PET-OMat-S (machine-learned potential) gives intermetallic Sc3Ru2Al (space group P4/mmm, no. 123) a minimum optical phonon frequency ω_min at the Γ point (imaginary modes negative) of 104.3 cm^-1.

DFT-LDA gives CsHSe (space group P2_1/m, no. 11) a minimum optical phonon frequency ω_min at the Γ point (imaginary modes negative) of -180.8 cm^-1.

PET-OMat-S (machine-learned potential) gives VPtGe (space group P21/m) (+1.5% biaxial strain in the (100) plane) a minimum optical phonon frequency ω_min at the Γ point (imaginary modes negative) of 74.44 cm^-1.

r2SCAN meta-GGA gives ZnAl2GeN4 (space group Pm, no. 6) a minimum optical phonon frequency ω_min at the Γ point (imaginary modes negative) of 143.1 cm^-1.